{"formula": "LiZrIrPb", "sg": "F-43m", "xc": "r2SCAN meta-GGA", "me* [m₀]": 3.00}